Simulation summary

At the DFT-r2SCAN level, the zirconium niobium carbide Zr<sub>3</sub>NbC<sub>4</sub> (space group C2/m) shows a total magnetic moment per atom of 0.00 μ_B/atom.
According to DFT-r2SCAN, the Fe-Ga compound Fe<sub>7</sub>Ga<sub>3</sub> (space group C2/m) has an average volume per atom of 12.4 Å³/atom.
According to DFT-HSE06, Sr<sub>3</sub>Te<sub>2</sub>O<sub>9</sub> (space group P6<sub>3</sub>/mmc) has a theoretical min. direct gap of 4.34 eV.
At the DFT-r2SCAN level, the (11-1) face of lithium tantalum oxide Li<sub>3</sub>TaO<sub>4</sub> (space group P2/c) shows a surface energy γ of 0.79 J/m^2.
According to HSEsol, Zn<sub>3</sub>Cd<sub>8</sub>HgMg<sub>4</sub>Te<sub>16</sub> (space group I-4) has a total magnetic moment per atom of 0.00 μ_B/atom.
According to r²SCAN+rVV10, the Li-Sn compound LiSn<sub>3</sub> (space group I4/mmm) has a rigidity modulus of 7 GPa and a Young modulus of 21 GPa.
According to r²SCAN+rVV10, a neutral Sn vacancy in Pt2CuSn4 (space group R-3m) (Sn-rich) has a formation energy of 1.24 eV.
According to r²SCANh, Zn<sub>4</sub>Hg<sub>4</sub>Mg<sub>8</sub>TeS<sub>15</sub> (space group Cm) has a theoretical band gap with SOC of 2.25 eV, a ρ of 4.21 g/cm^3 and a formation energy with respect to competing phases of 62 meV atom⁻¹.
At the the study of adsorption in HSE06 (starting from r²SCAN's structures) level, the (110) face of zirconium osmium nitride Zr<sub>4</sub>Os<sub>2</sub>N (space group Fd-3m) (remark: on one of two sides that nearly tie) shows an energy of adsorption of CO from the Heyd–Scuseria–Ernzerhof (HSE06) functional of -2.716 eV.
At the r²SCAN+U level, the strontium vanadium oxide Sr<sub>3</sub>V<sub>5</sub>O<sub>12</sub> (space group Ia-3d) shows a maximum local magnetic moment of 1.62 μ_B, a net magnetization of 0.32 T and a min(E<sub>non</sub>-FM) − E<sub>FM</sub> of 19 meV per magnetic atom.
At the DFT-HSE06 level, the strontium iron oxide Sr<sub>5</sub>Fe<sub>5</sub>O<sub>14</sub> (space group C2/m) shows a theoretical electronic band gap of 0.00 eV.
According to DFT-HSE06, In3GaP4 (space group P-43m) has an average volume per atom of 24.3 Å³/atom.
According to DFT-r2SCAN, Ru<sub>2</sub>LaAsN (space group Cmcm) has a ρ of 8.83 g/cm^3, a formation energy with respect to competing phases of 27 meV atom⁻¹, an atomization energy per atom of 5.59 eV/atom and a density of states at the Fermi level of 0.48 per eV per atom.
At the r²SCAN+rVV10 level, the Cd<sub>2</sub>Si<sub>2</sub>BiP<sub>3</sub>(001) surface (space group C2) shows a surface energy γ of 0.65 J/m^2.
At the DD-r²SCANH with spin-orbit coupling level, the silver zinc gallium sulfide AgZnGaS<sub>3</sub> (space group Cm) shows a theoretical electronic band gap of 2.34 eV.
At the DFT-r2SCAN level, the Sn<sub>3</sub>CoAg<sub>8</sub>Te<sub>4</sub>S<sub>8</sub>(111) surface (space group Fmm2) shows a surface energy γ of 0.39 J/m^2.
At the r²SCANh level, Li2Mn3Si3O10 (space group C2/c) shows a total magnetic moment per atom of 0.00 μ_B/atom.
According to DFT-r2SCAN, Pd3Ag2S (space group P4132) has a rigidity modulus of 23 GPa and a Young modulus of 65 GPa.
According to r²SCAN, against HSE06's band edges, a Bi-on-Th substitution (Bi<sub>Th</sub>) in Mo<sub>6</sub>Th<sub>2</sub>SrK<sub>2</sub>O<sub>24</sub> (space group P-1) has an acceptor charge transition level referenced to the VBM of 1.10 eV and a deepest defect level measured from the nearest band edge of 1.10 eV.
According to G0W0 from r²SCAN (with r²SCAN's spin-orbit coupling added), the lithium niobium oxide LiNb<sub>3</sub>O<sub>8</sub> (space group P2<sub>1</sub>/c) has a theoretical direct QP gap (G₀W₀+SOC) of 4.86 eV and a theoretical E<sub>g</sub>,dir − E<sub>g</sub> (G0W0+SOC) of 0.04 eV.
According to DFT-r2SCAN, the Ta<sub>11</sub>Ca<sub>8</sub>PO<sub>38</sub>(001) surface (space group P2) (remark: perhaps lowered by a distortion) has a surface energy γ of 0.94 J/m^2.
At the r²SCAN+rVV10 level, PrIrBr (space group P-3m1) shows a ρ of 8.08 g/cm^3, a formation energy with respect to competing phases of 7 meV atom⁻¹ and a density of states at the Fermi level of 0.32 per eV per atom.
According to DFT-r2SCAN, the Li-Ag-Sn compound LiAg<sub>2</sub>Sn (space group P6<sub>3</sub>/mmc) has a ΔE<sub>f</sub> of -0.17 eV/atom.
At the DFT-r2SCAN level, the (151) face of Ni-Pt compound Ni<sub>5</sub>Pt (space group Cmmm) shows a surface energy γ of 2.19 J/m^2.
According to DFT-r2SCAN, the (031) face of Hf-Ti-Re compound HfTiRe (space group Imma) has a surface energy γ of 2.72 J/m^2.
According to r²SCAN, against HSE06's band edges, interstitial Mg in Ba2Si5N8 (space group Pmn21) has a deepest defect level measured from the nearest band edge of 1.51 eV.
At the r²SCAN+rVV10 level, BiSb<sub>3</sub>Se<sub>6</sub> (space group P2<sub>1</sub>/m) shows a ρ of 6.13 g/cm^3, a formation energy with respect to competing phases of 23 meV atom⁻¹ and an atomization energy per atom of 3.02 eV/atom.
According to r²SCAN+rVV10, the cesium sodium antimonide Cs<sub>2</sub>NaSb (space group P6<sub>3</sub>/mmc) has a ΔE<sub>f</sub> of -0.57 eV/atom.
At the DFT-r2SCAN level, the Co-Ir compound CoIr<sub>3</sub> (space group P6<sub>3</sub>/mmc) shows a ρ of 19.43 g/cm^3, a formation energy with respect to competing phases of 46 meV atom⁻¹, an atomization energy per atom of 6.48 eV/atom and a density of states at the Fermi level of 0.84 per eV per atom.
At the r²SCAN+rVV10 level, a neutral missing S atom (V<sub>S</sub>) in sodium indium sulfide NaInS<sub>2</sub> (space group R-3m) (at the S-rich extreme) shows a formation energy of 3.30 eV.
According to DFT-r2SCAN, NbCo47Ga16 (space group Fmm2) has an average volume per atom of 11.6 Å³/atom.
At the DFT-r2SCAN level, interstitial Cd in SrMg5Ge2 (space group Immm) shows a Cd binding energy (one added atom) of -1.51 eV, an excess volume of the cell with one added Cd atom over the pristine cell of 26.1 Å3 and a total magnetic moment of the cell with one extra Cd atom relative to the pristine cell of 0.00 μ_B.